DFT results

theta-Al₂O₃ in C2/m, [010] axis strained by +1%, remaining dimensions unchanged
functional: DFT-PBE
E(ε) − E(0): 1.144 meV/atom
uniaxial normal stress (compression negative): 3.758 GPa

CuCr2Se2O10 in C2/m
functional: PBE+U
mean atomic volume: 15.6 Å³ per atom

Ge2 Sn1 Te3 in Cm
functional: DFT-PBE
shortest bond length from Te to its first coordination sphere: 2.851 angstrom
maximum distance from Te to its first-shell neighbors: 3.410 angstrom

Ge2 Ni1 Pt3 Si2 in Pm
functional: WC
computed band gap Eg: 0.00 eV